Simulation summary

At the r2SCAN meta-GGA level, cubic V3CrRu4 [#229] shows a magnetization M of 0.6 Bohr magnetons per atom. According to DFT-LDA, orthorhombic MnO2 [#58] has a magnetization M of 0.0 Bohr magnetons per atom. According to r2SCAN+D3(BJ), tetragonal NaPVO4 [#82] has a magnetization M of 0.4 Bohr magnetons per atom. According to DFT (PBEsol), monoclinic EuCu2Sn2 [#12] (at the lattice parameters of CaCu2Sn2) has a magnetization M of 1.4 Bohr magnetons per atom.